Calculated properties

[PBE-D3(BJ)] SiO2 with ATO topology at 360 K and 6 bar: excess energy over the quartz structure = 8.5 kJ/mol per T